Calculated properties

Crystal  Case  Method  Remark  ΔBE(O 1s) vs. defect-free bulk [eV]  Initial-state term of ΔE_B(O 1s) (defective minus perfect crystal) [eV]  Core-hole screening component of the oxygen 1s XPS chemical shift vs. the defect-free crystal [eV]
MgO  (V_O + N_O) complex, charge -1, atom: O with 6 Mg at 2.06 to 2.15 Å, 3.0 Å from the defect  r2SCAN ΔSCF  such values missed their lab check  -0.64  -0.49  -0.15